DFT results

r2SCAN run on ZrTi3Ge4Si4 (space group #5), -0.5% uniaxial strain along [001] finished: volume = 16 Å³ per atom
SevenNet-0 (machine-learned potential) run on Pb2WTeO8 (space group #82) finished: lowest optical phonon at the zone centre (negative if imaginary) = 47.97 cm⁻¹
PET-OMat-S (machine-learned potential) run on RuCoPtSi6 (space group #156) finished: volume = 15 Å³ per atom
LAK run on TiRuNiIr (space group #99), on the lattice of TiRuNiAl finished: density of states within about 0.2 eV of the Fermi level = 0.773 states/eV per atom, mean Fermi velocity = 2.708 10⁵ m/s